amorphous In-Ga-Zn oxide (In:Ga:Zn = 3:1:1), O atom (bonded to 3 In; 3.06 Å from the defect) at an O vacancy (charge 0; the missing O was bonded to 4 In; nearest metals In at 1.9 Å, In at 2.0 Å, In at 2.6 Å, In at 2.6 Å and In at 3.6 Å) | LAK on r2SCAN geometries (remark: such values missed their lab check; a learned potential made the glass) | oxygen-17 quadrupolar coupling C_Q 4.87 MHz
InGaZnO$_4$ with an amorphous structure, O atom (bonded to 1 In, 1 Ga and 2 Zn; 3.02 Å from the defect) at an O vacancy (charge 0; the missing O was bonded to 1 In and 3 Zn; nearest metals Zn at 1.7 Å, Zn at 1.9 Å, In at 2.0 Å, Zn at 2.5 Å and Ga at 3.5 Å) | DFT (r2SCAN) (remark: such values missed their lab check; a learned potential made the glass; it may ionize in a larger cell; the sign means little, as η is near 1) | oxygen-17 quadrupolar coupling C_Q 3.60 MHz | η (EFG) 0.99